When the (20-21) surface of Sc2InS (P63/mmc) is calculated with r2SCAN+rVV10, the surface formation energy is 1.18 J m-2.

We ran DFT (r2SCAN) on triclinic praseodymium bismuth tin oxide PrBi7Sn6O24(001) (P1, No. 1) and found that its surface formation energy is 0.81 J m-2.